Calculated properties

At the HSE06 level, a Mo-on-Ta substitution in monoclinic Mg₂TaN₃ (C2/m, no. 12) (1 in every 6 substituted) (remark: doubtful: it includes the strain energy of another functional's geometry) shows an energy of substitution of 3.30 eV.

According to PET-MAD-S 1.6 (machine-learned potential), a vanadium-on-Mo substitution (next to 2 Mo, 6 Si and 4 Ta) in orthorhombic TiMo₂TaSi₄ (Pmm2, no. 25) (1 in every 8 substituted) has an energy of substitution of -0.18 eV.

At the r2SCAN level, Nb substituting for Zr (site 1 of 2) in HfZrMoN3 (P-6m2) (1 in 8) shows an energy of substitution of 0.91 eV.

At the WC level, Mg substituting for Sn (next to 2 Si and 2 Sn) in Sn4Ge3Si5 (Pm) (1 in 8) (remark: doubtful: it includes the strain energy of another functional's geometry) shows an energy of substitution of 0.53 eV.